1. C₂H₄ on the Si(100)-(2×1):F surface, one F on every dimer atom, intact molecule, surface coverage 0.85 nm^-2: r2SCAN+rVV10 (remark: at best metastable, as a reacted form is lower in r2SCAN+rVV10) net Bader charge on the adsorbate 0.04 e, vacuum level shift on adsorption -0.15 eV